Computed values

Crystal & System & Method & Remark & Segregation energy from substitutional solution in the RuAl bulk (negative when the solute is bound) [eV] \\
\hline
Cu occupying an Al site at the coincidence-site-lattice Σ9 (221)[1-10] symmetric tilt boundary in CsCl-type RuAl & substituting for Al 1.7 Å from the boundary plane, one solute atom per 0.80 nm² & DFT (r2SCAN) & not checked against measurements & -0.37 \\